Simulation summary

crystal & space group & case & theory & remark & result \\
\hline
amorphous SiO$_{2}$ with a surface Si-CH$_{3}$ density of 4.1 nm⁻² & - & N atom (in NO; bonded to O, and to C of the surface) of reacted NO (turned into CH3NO (with CH3 from the slab, on Si)), coverage 0.69 per nm² & r2SCAN on r2SCAN+rVV10 geometries & one small patch, and a learned potential made the glass; other products may be lower & net Bader charge of the nitrogen atom in the ground state -0.31 e; N atomic spin moment (ground state) 0.57 Bohr magnetons \\
bare (0001) surface of α-Al$_{2}$O$_{3}$ & - & band of the torsion of CH3 bonded to Si (the lower in wavenumber of 2 such; one mode per cell) at the reacting site after the step SiMe3Cl → SiMe3* + Cl*, 1.4 nm² cell & DFT (PBEsol) & such values missed their lab check in r2SCAN+rVV10; other bonds also changed, which the equation doesn't show; the product may have lower forms & harmonic vibrational wavenumber ν̃ 284 cm^-1 \\
gaseous MoCl5, the monomer of Mo2Cl10 & - & from the crystal with space group P21/c, 4 formula units per primitive cell & rev-vdW-DF2 & - & dipole moment 0.58 D; harmonic wavenumber of the lowest-frequency vibrational mode 50 cm^-1 \\
zinc-blende InP & F-43m & Mg on In's site next to interstitial H, charge 0, C3v symmetry, local vibrational mode: the 3rd highest of 8, 2-fold degenerate & r2SCAN meta-GGA & the cell may be too small & ω$_{harm}$ 387 cm^-1; harmonic frequency calculated in the 64-atom host supercell with one k-point 381 cm^-1; harmonic frequency with ²⁶Mg replacing ²⁴Mg at the defect's Mg site 385 cm^-1 \\
H_i defect in amorphous In-Sn oxide, cation ratio In:Sn = 5:1 & - & mean over samples, Fermi level at the conduction band minimum, against ½H2 & HISS & a learned potential made the glass; not checked against measurements & E$_{f}$ at the most stable site (q = +1) -1.48 eV; ΔE$_{f}$(q = -1) at the lowest-energy site, with q = -1 limited to the hydride 0.68 eV \\
SiCl$_{3}$F adsorbate on the Co/Si-terminated CoSi$_{2}$(110) facet & - & - & r2SCAN+rVV10//rev-vdW-DF2 & the same calculation in rev-vdW-DF2 missed its lab check on binding energies & ΔG$_{ads}$ (harmonic approximation, 200 °C, 10 Pa) 0.72 eV; ΔG$_{ads}$ (harmonic approximation, 300 °C, 10 Pa) 0.96 eV; ΔG$_{ads}$ (harmonic approximation, 400 °C, 10 Pa) 1.19 eV \\
the gas-phase ligand exchange Zr(N(CH3)2)4 + BH3 → ZrH(N(CH3)2)3 + BH2N(CH3)2 & - & - & ωB97M-V//ωB97X-D3(BJ) & not checked against measurements; a lower saddle may exist & enthalpy of the singlet transition state for step 2 of 2 relative to the separated reactants at 298 K -86.5 kJ mol⁻¹ \\
TiB$_{2}$ (titanium diboride) & P6/mmm, #191 & (10-11) surface plane, AlB2-type structure, 16.3 Å slab, relaxed in the 1×1 cell, cut between atomic planes 1.36 Å apart, with B outermost on both sides, for the outermost B atom & r2SCAN meta-GGA & - & outward displacement from the ideal bulk position -0.08 Å; lateral displacement relative to the bulk-terminated position 0.09 Å; Bader charge -0.83 e; nearest-neighbor B-B distance 1.704 Å \\